DFT results

Q: What does r2SCAN+rVV10 give for monoclinic Tl2AcSbTe4 (No. 10)?
A: The electron effective mass is 0.17 mₑ.